OH-terminated m-HfO2(-111) (terminal OH: 2.3 nm⁻², bridging OH: 2.3 nm⁻²), Cl atom (bonded to W; accepting an H bond from O; one of 2 alike) of intact adsorbed WCl6, surface coverage 0.76 nm⁻² | r2SCAN on r2SCAN+rVV10 geometries (remark: at best metastable, as a reacted form is lower; a bond of the surface opens) | Bader charge of Cl (ground state): -0.45 e